Calculated properties

- W2Co2BP in Pmn21, (010) surface, 5.8 Å film: GGA-PBEsol electron work function 5.01 eV
- ordered Sn0.5Si0.5O2 in Cmmm, chlorine atom occupying an oxygen lattice site (Cl(O)) (next to 1 Si), biaxial ε∥ = +0.8% on (001) ≡ {001}_tet, doping level 1/16: GGA-PBEsol average distance from the dopant site to its nearest neighbor 2.159 Å, lattice volume change on a per-atom basis 8.096 %
- In2Ga3AlAs6 in P3m1, neutral copper in an interstitial position (Cu(i)), simulation box of 36 atoms: GGA-PBEsol (remark: doubtful) total magnetization of the cell 0.146 μB, maximum local spin moment 0.014 μB
- ordered Ga0.5Al0.5Sb in Cm: GGA-PBE average DOS within approximately ±0.2 eV of the Fermi level 0.407 states/eV per atom, average vF 8.917 10⁵ m/s
- Mg3SSeTe in Imm2, Br substituting for S, 1 in 5: DFT-LDA calculated largest energy gap near the Fermi level 1.601 eV, calculated electronic gap between occupied and empty levels 0.000 eV
- In4Ga2P3As3 in Cm: PET-OMat-S+D3(BJ) (machine-learned potential) Debye temperature derived from elastic moduli 280.3 K
- K in Im-3m, (111) surface, 12.1 Å film: GGA-PBEsol calculated Eg 0.00 eV [experimental value: bulk K (bcc, Im-3m): band gap = 0 eV (a metal, no gap)]
- ordered Al0.75In0.25 in R-3m, neutral hydrogen in an interstitial position (H(i)), 36-atom supercell at -1.5% (111) epitaxial strain: r²SCAN average DOS within approximately ±0.4 eV of the Fermi level 0.400 states/eV per atom
- Pd3Zn in P6_3/mmc: MS2 (remark: doubtful) average DOS within approximately ±0.4 eV of the Fermi level 0.837 states/eV per atom
- ScBi3Sb4Se4Te8, sheet: GGA-PBE mixing energy relative to isostructural BiSbSeTe2 and ScSbSeTe2 sheets -7.004 meV/atom
- TiGe3O8 in C2/m, nitrogen atom occupying an oxygen lattice site (N(O)) (site 2 of 3), 6.25% N doping: GGA-PBEsol (remark: doubtful) maximum local spin moment 0.304 μB
- ordered Al1.5Ga0.5BP3 in Pm: GGA-PBE me* 0.40 m0
- rock-salt hafnium mononitride, neutral hafnium vacancy (V(Hf)), simulation box of 32 atoms: rev-vdW-DF2 average DOS within approximately ±0.4 eV of the Fermi level 0.286 states/eV per atom
- 2H-tantalum(IV) sulfide in P6_3/mmc: DFT-LDA average DOS within approximately ±0.2 eV of the Fermi level 0.761 states/eV per atom
- LaZn2Pt3 in Cmmm: GGA-PBEsol volume 17.7 Å^3/atom
- HfWTe8 in P422, (100) surface, 6.5 Å film: GGA-PBEsol average DOS within approximately ±0.2 eV of the Fermi level 0.734 states/eV per atom